Task: estimate the PBEsol result for the band of the antisymmetric Si-C stretch of CH3 bonded to Si (mixed with the rock of CH3 bonded to Si; one mode per cell) at the reacting site after the step Si-H* + SiMe3(NMe2) → Si-SiMe3* + HNMe2 on Si(110) with each topmost Si atom capped by a single H (A_cell = 1.3 nm²) (remark: the product may have lower forms).
Answer: harmonic vibrational frequency 667 cm^-1

Q: What does ωB97M-V//ωB97X-D3(BJ) give for the gas-phase dissociative electron attachment e⁻ + ZnMe(hmds) → Zn(hmds) + CH3⁻ (hmds: bis(trimethylsilyl)amido) (remark: not checked against measurements)?
A: The thermochemical reaction threshold ΔE(0 K) is 3.25 eV.

Q: What does TASK give for a near-interface oxygen vacancy at Al2O3/4H-SiC(0001) (a-Al2O3/4H-SiC(000-1) C-face, interface 2, 5.3 Å into the a-Al2O3, site bonded to 3 Al) (remark: one site in one model; not converged with the cell's size; a lower structure may be missing; the same calculation in HSE06 missed its lab check)?
A: The E(+2/0) − EV in terms of the 4H-SiC valence band edge is 2.05 eV.

Task: estimate the r2SCAN-D4//PBE0-D3(BJ) result for the gas-phase reaction SnH3(vinyl) → SnH4 + C2H2 (remark: not checked against measurements).
Answer: reaction enthalpy change, ΔH_rxn (298 K) 162.0 kJ/mol

Task: estimate the ωB97M-V/SMD//B3LYP-D4 with 12 explicit outer waters and a learned potential's vibrations result for the aqueous conversion of [Cu(C3H5NO2S)(H2O)]⁻ (trigonal planar, singlet, ligand bound by 1 amine N and 1 thiol S) to [Cu(C3H6NO2S)(OH)]⁻ (linear, singlet, ligand bound by 1 thiol S, protonated at amine N) (balanced by liquid water; ligand, in any protonation state: L-cysteinate) (remark: not checked against measurements; unsure by about 10 kJ/mol).
Answer: standard Gibbs free energy change at 25 °C 2.0 kJ/mol

Q: What does transition-state theory on optB88-vdW//r2SCAN+rVV10 give for 1,2,4-triazole adsorbed on amorphous Si3N4 with 4.3 NH2 and 4.3 NH per nm² (1.16 nm² cell) (remark: not checked against measurements; one patch of a glass that a learned potential made; the slab has a lower form)?
A: The Arrhenius E_des for intact molecular desorption at 250 °C is 1.03 eV, the log10[k_des,mol (s⁻¹)] at 150 °C is 4.8, the log10[k_des,mol (s⁻¹)] at 250 °C is 7.2, the log10[k_des,mol (s⁻¹)] at 350 °C is 8.8 and the log10[k_des,mol (s⁻¹)] at 450 °C is 9.9.

Q: What does r2SCAN+rVV10 give for the reaction O-H* + Ru(chd)(CO)3 → O-Ru(CO)3(chd·H)* (Ru(chd)(CO)3 = tricarbonyl(1,3-cyclohexadiene)ruthenium) at a full inhibitor layer of acetic acid (bound by AcOH + OH* → C2H3O2* + H2O; 0.7 per nm²) on methylated amorphous SiO2 (a model of SiOCH), with 2.8 Si-CH3 and 1.4 OH per nm² (1.45 nm² cell) (remark: an unconfirmed saddle; one patch of a glass that a learned potential made; the slab may have a lower form)?
A: The Bader net atomic charge of the reacting O at the saddle point is -1.56 e, the Bader net atomic charge of the reacting H at the saddle point is 0.24 e, the Bader net atomic charge of the reacting Ru at the saddle point is 0.93 e and the Bader net atomic charge of the reacting C at the saddle point is -0.20 e.

Q: What does r2SCAN with semicore states give for an O atom (bonded to 3 In and 1 Zn at 2.07 to 2.24 Å) in amorphous phase of InGaZnO4 (270 K/ps quench) (no defects, quench #6) (remark: such values missed their lab check; a learned potential made the glass)?
A: The ¹⁷O quadrupole coupling C_Q (eQV_zz/h) is -3.18 MHz.

Q: What does harmonic transition-state theory on RPBE//rev-vdW-DF2 give for Mo(PF)F2(ads) → Mo(PF)F(ads) + F(ads) on the Mo(110) surface?
A: The log10(kf/s⁻¹) at 200 °C is 7.9, the log10(kf/s⁻¹) at 300 °C is 8.6, the log10(kf/s⁻¹) at 400 °C is 9.1 and the log10 of the backward rate constant in site⁻¹ s⁻¹ at 300 °C and unit coverages is 8.4.

Q: What does CCSD(T)//ωB97X-D3(BJ) give for the gas-phase dissociative ionization e⁻ + AsH2(NEtMe) → AsH(NEtMe) + H⁺ + 2 e⁻ (remark: not checked against measurements)?
A: The thermochemical reaction threshold ΔE(0 K) is 16.44 eV.

Task: estimate the r2SCAN result for a Ga atom (bonded to 4 O; 1.73 Å from the defect) at an O vacancy (charge +2; the missing O was bonded to 3 Ga; nearest metals Ga at 1.7 Å, Ga at 1.9 Å, Zn at 3.1 Å, Zn at 3.3 Å and Ga at 3.4 Å) in amorphous In-Ga-Zn oxide (In:Ga:Zn = 1:3:2) (remark: such values missed their lab check; a learned potential made the glass; includes a lasting rearrangement of the glass).
Answer: nuclear quadrupole coupling constant C_Q of ⁷¹Ga 19.5 MHz and EFG tensor asymmetry 0.69

Task: estimate the r2SCAN+rVV10 result for Si-alloyed polar Pca2₁ ZrO2 with Si on 6.25% of cation sites (biaxially strained (0%) (111) film, one Zr30Si2O64 special quasi-random supercell, monodomain state, direction 1 the long axis and direction 3 the polar axis, with P measured from fluorite) (remark: not checked against measurements).
Answer: piezoelectric charge constant d33,f of a clamped film, perpendicular to the film plane -3.13 pm/V

Q: What does HSE06 give for the Ni_Hf defect in monoclinic HfO2 (charge +2, spin 1, about C1 symmetry, nucleus: O with 1 Ni at 2.01 Å and 3 Hf at 2.19 to 2.58 Å, 2.96 Å from the atom with the most spin) (remark: a lower, rearranged state exists)?
A: The p-orbital spin population in the atom's PAW sphere is 0.075 electrons.

Task: estimate the HSE06+D3(BJ) result for a dangling bond on an O atom bonded to two Hf, near the interface between amorphous HfO2 and 1L WSe2 (1.2 Å into the a-HfO2 from interface 2) (remark: one site in one model; shallow levels aren't counted).
Answer: stable charge state across the band gap of monolayer WSe2 -1 e

Q: What does optB88-vdW//rev-vdW-DF2 give for the reaction CH* → C* + H* on Al/Sc-terminated Al3Sc(111) precovered with 14.6 N per nm² (lateral cell area: 1.16 nm²) (remark: not checked against measurements; the surface itself rearranges; the layer rearranges into a lower form than its reference; the layer rearranges into a higher form than its reference, and a lower one may exist; the layer has a lower arrangement that the search missed; may include a further rebuilding of the surface)?
A: The reaction energy relative to isolated adsorbed species, without coadsorbate interactions is -0.98 eV.

Q: What does RPBE//r2SCAN+rVV10 give for a rearranged form of amorphous Al2O3 with OH, after adsorbing 1.8 HCl per nm² (1.11 nm² cell) (remark: a rebuilt layer, which a real surface needn't reach; one patch of a glass that a learned potential made)?
A: The vacuum level shift relative to the unmodified surface, referenced to the electrostatic potential deep in the slab is 0.73 eV.

Q: What does DD-RSH-CAM give for Cl on Se's site in 2H-WSe2 (space group P63/mmc)?
A: The closest chlorine–tungsten distance, charge state +1 is 2.44 Å, the Cl off-site displacement, q = +1 is 0.12 Å, the closest chlorine–tungsten distance, charge state 0 is 2.46 Å and the Cl off-site displacement, q = 0 is 0.10 Å.

Q: What does PBE0-D3(BJ)//ωB97X-D3(BJ) give for the loss of AsH3 from TiCl4(AsH3) to give TiCl4 in the gas phase (remark: not checked against measurements)?
A: The bond dissociation energy at 0 K is 0.12 eV.

Task: estimate the LAK on r2SCAN geometries result for an In atom (neighbours O at 2.09, 2.12, 2.17 and 2.44 Å; nearest metal Ga at 2.96 Å; 4.09 Å from the defect) with the most spin in its sphere at an O vacancy holding one H (charge 0; as H on metal; the missing O was bonded to 3 Ga; nearest metals Ga at 1.8 Å, Ga at 1.9 Å, Ga at 2.2 Å, Ga at 3.3 Å and In at 3.9 Å) in a-InGaO (In:Ga = 1:5) (remark: not checked against measurements; a learned potential made the glass; the structure isn't a minimum in HSE06; the isotropic part lacks core polarization; this form is never the stable one in HSE06).
Answer: isotropic hyperfine constant A_iso of ¹¹⁵In 5562 MHz, weakest principal hyperfine coupling to the indium-115 nucleus 5467 MHz, intermediate-magnitude principal value of the ¹¹⁵In hyperfine tensor 5473 MHz and principal ¹¹⁵In hyperfine coupling constant of greatest magnitude 5746 MHz

Q: What does r2SCAN+rVV10 with HSE06 band edges give for the Zn_i defect in trigonal Te (space group P3_121) (remark: a lower state may be missing; a further charge may be stable; this method missed its lab check)?
A: The highest stable defect charge state is 2 e and the q_min (lowest stable charge state) is 0.00 e.

Q: What does transition-state theory on rev-vdW-DF2//r2SCAN+rVV10 give for HfCl4 adsorbed on a full inhibitor layer of (dimethylamino)trimethylsilane (bound by SiMe3(NMe2) → SiC5H14N* + ½ H2; 2.0 per nm²) on bare Co(0001) slab (slab cell with a surface area of 1.47 nm²) (remark: not checked against measurements; it binds more strongly between the inhibitors; with estimated vibrations)?
A: The Arrhenius E_des for intact molecular desorption at 250 °C is 0.43 eV, the log10[k_des,mol (s⁻¹)] at 150 °C is 11.3, the log10[k_des,mol (s⁻¹)] at 250 °C is 12.3 and the log10[k_des,mol (s⁻¹)] at 350 °C is 13.0.

Q: What does rev-vdW-DF2 give for the sublimation Cu4(C3F5O2)4(s) → Cu4(C3F5O2)4(g) (C3F5O2 has SMILES O=C([O-])C(F)(F)C(F)(F)F) (molecular crystal in P-1 with Z = 2 in the primitive cell, ordered approximant of a disordered structure) (remark: this method missed its lab check on differences between like compounds; the crystal's bond lengths may be wrong, to judge by measurements)?
A: The change in zero-point vibrational energy (ZPVE) upon sublimation is -1.4 kJ/mol.

Q: What does HSE06 ΔSCF on r2SCAN geometries give for a Zn atom (neighbours O at 1.92, 1.95 and 1.99 Å; H at 1.73 Å; nearest metal Zn at 2.98 Å; 1.73 Å from the defect) at an O vacancy holding one H (charge -1; as H on metal; the missing O was bonded to 1 In, 2 Ga and 1 Zn; nearest metals Zn at 1.8 Å, In at 2.2 Å, Ga at 2.4 Å, Ga at 3.1 Å and Zn at 3.4 Å) in amorphous In-Ga-Zn oxide (In:Ga:Zn = 1:2:1) (remark: not checked against measurements; a learned potential made the glass; it may ionize in a larger cell; metals trap two of the electrons, and in HSE06 such forms are almost never as stable as charge +1; without the cell's charged background, about 0.2 eV higher per unit of positive charge)?
A: The Zn 2p binding energy relative to the average for zinc in the defect-free film is 0.03 eV.

Q: What does r2SCAN+rVV10 give for monoclinic (P21/c) HfO2 with Y on 6.25% of the cation sites and compensating vacancies on 1.56% of the O sites, with the dopants filling adjacent cation planes in turn, normal to the polar phase's c axis (stress-free, Hf30Y2O63 cell)?
A: The tr(ε^S)/3 (static, relative) is 17.0, the smallest principal static relative permittivity, strain-clamped is 14.3, the intermediate principal clamped static permittivity ε^S is 17.6 and the highest principal static k value at fixed strain is 19.2.

Task: estimate the LAK on r2SCAN geometries result for an O atom (bonded to 2 In, 1 Ga and 1 Zn; 3.29 Å from the defect) at an O vacancy (charge +2; the missing O was bonded to 2 In and 1 Zn; nearest metals Zn at 2.1 Å, In at 2.2 Å, In at 2.3 Å, In at 3.3 Å and Zn at 3.5 Å) in amorphous In-Ga-Zn-O (In:Ga:Zn = 2:1:3) (remark: such values missed their lab check; a learned potential made the glass; the sign means little, as η is near 1).
Answer: ¹⁷O quadrupole coupling C_Q (eQV_zz/h) 3.50 MHz

Q: What does ωB97M-V//ωB97X-D3(BJ) give for gaseous InCl2(OtBu) (name: (tert-butoxo)dichloroindium) (remark: not checked against measurements; the ion is at best metastable)?
A: The adiabatic ionization potential is 9.16 eV.

Q: What does rev-vdW-DF2//r2SCAN+rVV10 give for (1-ethyl-1,4-cyclohexadiene)(ethylbenzene)ruthenium adsorbed on a full inhibitor layer of butanethiol (bound by BuSH → C4H9S* + ½ H2; 5.6 per nm²) on clean TiN (100) facet (slab cell with a surface area of 1.78 nm²) (remark: not checked against measurements; the reference layer relaxed to a lower form)?
A: The adsorption energy of the intact molecule, negative when bound is -0.47 eV.

Q: What does PBE0-D3(BJ) give for gaseous HfCl4(CO)?
A: The shortest center-to-ligand Hf-Cl distance is 2.313 Å, the upper end of the range of central Hf to ligand Cl distances is 2.329 Å, the Hf-C bond length (central atom to ligand) is 2.542 Å, the IAO atomic charge at the Hf centre is 1.16 e and the Bader partial charge on the Hf centre is 2.45 e.

Q: What does r2SCAN-D4//PBE0-D3(BJ) give for the gas-phase reaction BHBr2 → BHBr + Br (remark: not checked against measurements)?
A: The molar enthalpy of reaction at 298 K is 419.2 kJ/mol.

Q: What does transition-state theory on rev-vdW-DF2//r2SCAN+rVV10 give for bis(ethylcyclopentadienyl)ruthenium adsorbed on a full inhibitor layer of 1,3-dimethylimidazol-2-ylidene (bound by IMe → C5H7N2* + ½ H2; 3.4 per nm²), less one molecule per cell, on bare Cu(111) slab (slab cell with a surface area of 1.48 nm²) (remark: not checked against measurements; with estimated vibrations)?
A: The Arrhenius E_des for intact molecular desorption at 250 °C is 0.62 eV, the log10[k_des,mol (s⁻¹)] at 150 °C is 10.8 and the log10[k_des,mol (s⁻¹)] at 250 °C is 12.3.

Task: estimate the ωB97M-V//r2SCAN+rVV10 result for the reaction O-H* + HfCl4 → O-HfCl3* + HCl at a full inhibitor layer of aniline (bound by aniline + OH* → C6H6N* + H2O; 2.3 per nm²) on hydroxylated monoclinic ZrO2(-111) with 4.5 bridging OH nm⁻² (slab cell with a surface area of 1.33 nm²) (remark: not checked against measurements; the separated products may be too high).
Answer: reaction energy to the fully separated products, referenced to the separated reactants -1.68 eV

Task: estimate the PW6B95-D3(BJ)//ωB97X-D3(BJ) result for the reactant complex of the gas-phase protolysis MoCl5 + CH3OH → Mo(CH3O)Cl4 + HCl (doublet) (remark: not checked against measurements).
Answer: enthalpy relative to the separated reactants at 298 K -66.4 kJ/mol